{"formula": "MoSi3W", "sg": "P4/nmm, no. 129", "xc": "r²SCAN", "average volume per atom [Å^3/atom]": 13.6}